formula & space group & case & method & surface energy [J/m²] \\
\hline
IrNi$_{3}$ & R$\bar{3}$m & (11$\bar{2}$0) facet, 7.8 Å film & DFT (PBE) & 2.28 \\